Computed values

Within HSE, near-interfacial O_i defect in an a-Hf0.5Zr0.5O2/a-SiO2 stack (a-Hf0.5Zr0.5O2, 4.0 Å from interface 1, neighbours 3 Hf + 1 O at q = +2, 1 Hf + 1 Si at q = -2) (remark: one site in one model; a metastable level; the glass itself may hold the carrier; includes a wider rearrangement of the stack; not converged with the cell's size; its depth differs with its charge; this method missed its lab check; includes rebonding) is found to have a vertical level above valence band of amorphous Hf0.5Zr0.5O2 (charge -1 to -2) of 2.92 eV, a relaxation energy after the vertical transition (charge -1 to -2) of 1.97 eV and a mass-weighted displacement ΔQ between the charge states (-1/-2) of 16.5 amu^½ Å.